DFT results

With RPBE on r2SCAN geometries, we obtain for Ca on the Ti site in TiSi2 (titanium disilicide) (Fddd) (remark: not checked against measurements) a solution energy (against bulk Ca and bulk Ti) of 3.52 eV.

Calculations on oxygen vacancy in amorphous indium–tin–zinc oxide (In:Sn:Zn atomic ratio 4:1:1) with DFT (r2SCAN) (remark: a learned potential made the glass; not checked against measurements) yield a standard deviation over sites of the lowest single-hop barrier (charge +2, the vacancy moves) of 0.34 eV.